Computed values

According to PBEsol+DMFT, Na<sub>2</sub>TiTeO<sub>6</sub> [R3] has a maximum dynamically screened moment of a d shell in the paramagnetic state of 0.000 Bohr magnetons and a maximum equal-time d-shell moment of 1.150 Bohr magnetons.
At the PBEsol+DMFT level, Ni<sub>3</sub>S [Cmcm] shows a maximum dynamically screened moment of a d shell in the paramagnetic state of 0.189 Bohr magnetons, a maximum equal-time d-shell moment of 0.999 Bohr magnetons and a quasiparticle mass enhancement 1/Z of 1.739.